Within HSE06, RaPb2F6 (I4/mmm) is found to have a theoretical minimum direct energy gap of 5.94 eV. LiRhF4 (Cmmm) was studied in HSE06, where its theoretical minimum direct energy gap equals 3.84 eV. tetragonal Bi2ILaO4 (P4/mmm) was studied in HSE06, where its theoretical minimum direct energy gap equals 2.54 eV. hexagonal Cl3Na4PZn (P6_3/mmc) was studied in HSE06, where its theoretical minimum direct energy gap equals 2.50 eV.